We ran PBEsol on PtCoO2 (space group R-3m) (+1% uniaxial strain along [0001]) and found that its mean Fermi velocity is 6.347 10⁵ m/s, its energy relative to the unstrained cell is 1.580 meV/atom and its uniaxial stress, positive in tension is 5.461 GPa.

We ran r2SCAN on NaTiNBr (space group R3m) and found that its mean Fermi velocity is 2.530 10⁵ m/s and its largest spin moment on one atom is 0.867 μB.

When BaSi (space group Cmcm) is calculated with r2SCAN (remark: doubtful), the mean Fermi velocity is 2.962 10⁵ m/s.

When In₂Bi (space group P6/mmm) is calculated with LDA, the mean Fermi velocity is 9.206 10⁵ m/s.

When TeSe₃ (space group P4/mmm) (+1.6% [001] uniaxial strain) is calculated with PBEsol (remark: doubtful), the mean Fermi velocity is 12.21 10⁵ m/s and the energy relative to the unstrained cell is 1.633 meV/atom.

We ran PBE on CdHgTe2 (space group P-6m2) (started as Amm2) and found that its mean Fermi velocity is 2.858 10⁵ m/s and its energy relative to the P-6m2 structure is -0.17 meV/atom.

When SnPb₃ (space group P4̄m2) (keeping the GePb₃ lattice) is calculated with LDA (remark: doubtful), the mean Fermi velocity is 6.669 10⁵ m/s.

We ran PBE on HfZrN2 (space group P-6m2) (+0.5% uniaxial strain along [1-100]) (remark: doubtful) and found that its mean Fermi velocity is 4.597 10⁵ m/s.

We ran AM05 on B2 CuPd (space group Pm-3m) (-1% biaxial strain in the (001) plane) and found that its mean Fermi velocity is 3.876 10⁵ m/s, its energy relative to the unstrained cell is 1.222 meV/atom and its mean in-plane stress, positive in tension is -1.102 GPa.

We ran LDA on CoNiPI (space group P3m1) and found that its mean Fermi velocity is 2.812 10⁵ m/s.

We ran PBE on Hg₂PF (space group R3m) (at 6 GPa) (remark: doubtful) and found that its mean Fermi velocity is 4.779 10⁵ m/s.

When MgAgAuSn (space group F4̄3m) is calculated with PBEsol (remark: doubtful), the mean Fermi velocity is 9.052 10⁵ m/s.

When D022 vanadium trialuminide is calculated with PBEsol, the mean Fermi velocity is 2.133 10⁵ m/s.

When HfAu (space group Pm3̄m) is calculated with PBEsol, the mean Fermi velocity is 3.767 10⁵ m/s.

We ran PBEsol on NiCuAl2 (space group P4/mmm) (on the lattice of RuCuAl2) (remark: doubtful) and found that its mean Fermi velocity is 9.758 10⁵ m/s.

We ran PBEsol+SOC on NaSb (space group P4/mmm) and found that its mean Fermi velocity is 10.94 10⁵ m/s.

We ran r2SCAN+rVV10 on tantalum disilicide (TaSi₂) (space group Fm3̄m) (remark: doubtful) and found that its mean Fermi velocity is 6.793 10⁵ m/s.

We ran PBEsol on PbVN₂ (space group R3̄m) and found that its mean Fermi velocity is 4.500 10⁵ m/s.

We ran revPBE on Be₃Ga (space group P6̄m2) (remark: doubtful) and found that its mean Fermi velocity is 11.85 10⁵ m/s.

When YSn₃ (space group Fm3̄m) (at 3 GPa) is calculated with r2SCAN+D3(BJ)+SOC (remark: doubtful), the mean Fermi velocity is 6.217 10⁵ m/s.

We ran PBEsol on CoAg (space group Pm3̄m) (remark: doubtful) and found that its mean Fermi velocity is 3.027 10⁵ m/s.

When hafnium nitride (HfN) (space group P6₃/mmc) is calculated with r2SCAN (remark: doubtful), the mean Fermi velocity is 5.530 10⁵ m/s.

When bcc indium is calculated with PBEsol (remark: doubtful), the mean Fermi velocity is 14.36 10⁵ m/s.

When lithium aluminum telluride (LiAlTe₂) (space group Amm2) is calculated with r2SCAN+D3(BJ)-ATM, the mean Fermi velocity is 6.167 10⁵ m/s.